Compound	Space group	Functional	Result
orthorhombic Ca5GeSnTe3	Amm2, no. 38	DFT-r2SCAN	ρλ 108.0 10⁻¹⁶ Ω m²; minimum ρλ over the transport axes 82.6 10⁻¹⁶ Ω m²; worst-axis ρλ product 160.1 10⁻¹⁶ Ω m²; spin polarization P of the electric current (P < 0 for minority spin) 0.00 %
BaBe2Si2O7	Pmn21	DFT-r2SCAN	G 70 GPa; modulus of elasticity in tension 168 GPa